When Sb_Pt (next to 2 Cu and 10 Pt) in cubic Pt7Cu [Fm-3m, #225] (1 in 28) is calculated with SOGGA, the electronic DOS in a window of about ±0.4 eV centered on the Fermi energy is 1.080 states/eV per atom.
When tetragonal ordered HgSe0.2Te0.8 [I-4, #82] is calculated with PET-MAD-S 1.6 (machine-learned potential), the bulk modulus is 40 GPa.
We ran rVV10 on a freestanding sheet of gamma-PdCl2 (2 layers) and found that its electron effective mass m* is 0.75 m0.
We ran hybrid DFT (HSE06) on V_Si⁰ in tetragonal Pt5AlSi [P4/mmm, #123] (28-atom cell, from the pure elements) (remark: doubtful: it includes the strain energy of another functional's geometry) and found that its E_form is 5.18 eV.
When monoclinic Mg2GaAl2(001) surface [P2/m, #10] (20.7 Å film) is calculated with DFT-PBEsol, the surface energy per unit area is 1.03 J m⁻².
When hexagonal LaRuZn(10-10) surface [P-62m, #189] (6.0 Å film) is calculated with hybrid DFT (HSE06) (remark: doubtful: it includes the strain energy of another functional's geometry), the surface energy per unit area is 1.06 J m⁻².
We ran MS-PBEl on trigonal MnFe2Co4Pd2 [P3m1, #156] and found that its electronic DOS in a window of about ±0.4 eV centered on the Fermi energy is 0.770 states/eV per atom, its spin polarization ratio near the Fermi energy is -53.27 % and its largest single-site spin moment (m_max) is 3.447 μB.
When Ag_Pt in tetragonal ZrMnPt2 [I4/mmm, #139] (1 in 16) is calculated with DFT (r2SCAN), the substitutional energy is 1.98 eV.
We ran hybrid DFT (HSE06) on Sn_In (site 2 of 2) in monoclinic In2Al5As5Sb2 [Cm, #8] (1 in 6) (remark: doubtful: it includes the strain energy of another functional's geometry) and found that its substitutional energy is 1.50 eV.
When trigonal Ca3N2(11-20) surface [P-3m1, #164] (9.6 Å film) is calculated with DFT (r2SCAN), the electron affinity χ is 1.97 eV.
When the (11-20) surface of MgHf4InN2 [P-6m2] (6.4 Å film) is calculated with DFT-PBEsol, the vacuum work function is 3.35 eV.
When V_S⁰ (5-fold site) in pentlandite FeCo8S8 (34-atom cell) is calculated with DFT-PBEsol, the average outward displacement of the defect's nearest neighbors is 0.021 Å and the maximum change in position of a host atom is 0.135 Å.
We ran DSH on a neutral K-on-Cs antisite (site 3 of 3) in Cs3KAg2Sb2 [Pm] (32-atom cell) and found that its theoretical width of the largest electronic gap close to EF is 1.945 eV and its theoretical HOMO-LUMO gap is 1.945 eV.
When a (100)-oriented film of GaSb (about 14 Å thick) is calculated with DFT-PBEsol, the lattice parameter a is 3.063 Å, the b-axis lattice constant is 5.452 Å, the average nearest-neighbour interatomic distance is 2.795 Å and the vertical height h between the lowest and highest atoms is 11.22 Å.
We ran DFT (r2SCAN) on Y substituting for Sr (site 1 of 2) in Ba7Sr4Ca [P-3m1] (1 in 16) (remark: doubtful: the moment doesn't fit the electron count, so bands are partly filled on this k-mesh) and found that its net spin magnetisation per cell is 5.501 μB and its largest single-site spin moment (m_max) is 0.797 μB.
We ran DFT-PBEsol on B_N in hexagonal Ba3CrN3 [P6_3/m, #176] (1 in 12) and found that its electronic DOS in a window of about ±0.4 eV centered on the Fermi energy is 0.272 states/eV per atom, its spin polarization ratio near the Fermi energy is -4.93 %, its net spin magnetisation per cell is 1.937 μB and its largest single-site spin moment (m_max) is 0.100 μB.
We ran MACE-MPA-0 (machine-learned potential) on Mn4CoPd2Ni [I4/mmm] and found that its GH is 60.81 GPa, its modulus of elasticity (Hill average) is 162.3 GPa, its elastic stiffness constant C11 is 194.7 GPa, its elastic stiffness constant C12 is 145.8 GPa, its elastic stiffness constant C13 is 145.2 GPa and its elastic stiffness constant C33 is 207.7 GPa.
When monoclinic SrMg5Se5S [Cm, #8] is calculated with PET-OMAD-S (machine-learned potential), the bulk modulus is 61 GPa.
When a (010)-oriented film of Mn2GeO4 (about 14 Å thick, with Zn for the outermost Mn) is calculated with DFT-PBEsol, the vacuum work function is 4.40 eV.
We ran r²SCAN+D3(BJ)-ATM on wolframite-type GaNbO4(010) surface (11.1 Å film) and found that its ionization potential is 7.72 eV.
We ran DFT (r2SCAN) on rhombohedral Co3Cu5(11-20) surface [R-3m, #166] (6.2 Å film) and found that its average nearest-neighbour interatomic distance is 2.403 Å, its z_max − z_min of the slab's atomic positions is 4.930 Å and its smallest interatomic separation is 2.307 Å.
When tetragonal ordered ZrIn0.5Al0.5(100) surface [I-4m2, #119] (8.3 Å film) is calculated with r²SCAN+D3(BJ)-ATM, the electronic DOS in a window of about ±0.2 eV centered on the Fermi energy is 0.751 states/eV per atom.
When tetragonal Fe2PtAu(110) surface [P4/mmm, #123] (7.6 Å film) is calculated with EAM (force field), the surface energy per unit area is 1.99 J m⁻².
When cubic Ti2MnFe [Fm-3m, #225] is calculated with rev-vdW-DF2+SOC, the theoretical energy gap is 0.00 eV.